Within HSE06 hybrid DFT, a Te substitutional on Sb in gallium(III) antimonide-I (in the q = +1 charge state) is found to have a distance from Te to Ga (the 4 nearest Ga) of 2.75 Å and a stretching force constant between Te and Ga (the 4 nearest Ga) of 2.8 eV/Å².